Crystal, Space group, Case, Method, Remark, Result
Li3LaGdNb19O32, "P1, No. 1", -, DFT-r2SCAN, -, B0 115 GPa
BiAl(BO3)2, "P6_3/m, No. 176", -, DFT-r2SCAN, -, mass density 5.73 g/cc; decomposition energy ΔEd (compound minus competing phases) 19 meV/atom; cohesive energy 6.00 eV atom⁻¹
La8Ni26Br3, P2/m, -, DFT-r2SCAN, -, mass density 7.36 g/cc; decomposition energy ΔEd (compound minus competing phases) 60 meV/atom; cohesive energy 4.65 eV atom⁻¹; total DOS at the Fermi energy 0.62 per eV per atom
Cs2RbYH5F, I4mm, (110) surface, DFT-r2SCAN, -, specific surface energy 0.24 J m-2
K2ZrO3, "C2/m, No. 12", -, DFT-HSE06, -, calculated Eg (direct) 5.80 eV; calculated band gap including spin-orbit coupling 5.67 eV
ordered AcSb0.5As0.5, "R-3m, No. 166", (10-14) surface plane, r²SCAN+rVV10, -, E_vac − EF 3.70 eV
LiBa2Mg2Al5N8, "P-1, No. 2", -, DFT-HSE06, -, calculated Eg (direct) 3.44 eV; calculated band gap including spin-orbit coupling 3.30 eV; decomposition energy ΔEd (compound minus competing phases) 33 meV/atom
Hf5Pt2Cu3In3Sn2, "C2, No. 5", -, DFT-HSE06, -, calculated bandgap energy 0.20 eV
CaNb2O4, Pnma, interstitial He, DFT-r2SCAN, -, He binding energy (one added atom) -1.59 eV; volume change on inserting one He atom 11.0 Å3; difference in total cell magnetic moment (with minus without one interstitial He atom) 1.86 μB
BiF3, "Pnma, No. 62", (021) surface plane, DFT-r2SCAN, -, specific surface energy 0.46 J m-2
Ba40NbGeBi14O16, "I4/mmm, No. 139", -, r²SCAN+rVV10, -, G-modulus 15 GPa; Young's modulus 41 GPa
TiTa2O7, "P-1, No. 2", -, DFT-HSE06, -, calculated bandgap energy 4.03 eV
NiZnAs, "F-43m, No. 216", "(331) surface plane, treated as non-magnetic", DFT-r2SCAN, -, specific surface energy 1.09 J m-2
Ge3O5(OH)2, C2, -, r²SCAN+rVV10, -, V/N 8.6 Å³/atom
KAl(CN2)2, I-42d, -, r²SCAN+rVV10, -, net spin moment 0.00 μB per atom
kagome-staircase Mn3V2O8, -, -, r²SCAN+U, -, mass density 4.24 g/cc; decomposition energy ΔEd (compound minus competing phases) -18 meV/atom
TlIn(BO3)2, "R-3, No. 148", -, DFT-r2SCAN, -, B0 157 GPa
Ba3Sr9Bi4I4Br8, C2, -, DFT-HSE06, -, heat of formation -1.83 eV atom⁻¹
Ti9Ru15Ge8, "Amm2, No. 38", -, DFT-r2SCAN, -, heat of formation -0.73 eV atom⁻¹
SrLa4O6, "Cmcm, No. 63", -, DFT-r2SCAN, -, V/N 17.3 Å³/atom
BiMo2O7(O3), "P2_1/m, No. 11", -, r²SCAN+rVV10, the magnetic order is undecided, net spin moment 0.08 μB per atom
Gd2MgHfO6, P21/m, -, DFT-r2SCAN, -, net spin moment 0.00 μB per atom
double perovskite Sr2AlTaO6, "Fm-3m, No. 225", -, MS2, -, calculated bandgap energy 3.95 eV
CdGa4O7, "C2/c, No. 15", -, DFT-r2SCAN, -, B0 126 GPa
chalcopyrite ZnSiSb2, -, (100) surface plane, DFT-r2SCAN, -, specific surface energy 0.63 J m-2
CaNiO3, "Pnma, No. 62", -, "r²SCAN+U, for its lowest face", -, E_surf 0.66 J m-2; ionisation potential (IP) of the facet 5.44 eV
GdNb4Se8, "P6_3/mmc, No. 194", -, DFT-r2SCAN, -, G-modulus 39 GPa; Young's modulus 97 GPa
C49 HfGe2, -, (001) surface plane, DFT-r2SCAN, -, specific surface energy 1.16 J m-2
Hf5In2B8, P-6m2, -, DFT-r2SCAN, -, equilibrium crystal shape (ECS) elongation 1; surface area fraction of the dominant form on the equilibrium crystal shape 79 %; mean surface energy of the equilibrium morphology 0.79 J m-2
Ti7WC8, "Fm-3m, No. 225", "(100) surface plane, slab: large", "BEEF-vdW, on RPBE's structures", -, "ΔE_ads of H* (DFT, BEEF-vdW) -0.24 eV"
Mg3NiO4, "Cm, No. 8", -, r²SCAN+U, -, maximum local moment m_max 1.67 μB; net magnetization 0.00 T; energy of the lowest non-ferromagnetic order relative to the ferromagnetic state -1 meV per magnetic atom
Li2ZnSnS3, R3m, -, DFT-r2SCAN, -, mass density 3.50 g/cc; cohesive energy 3.38 eV atom⁻¹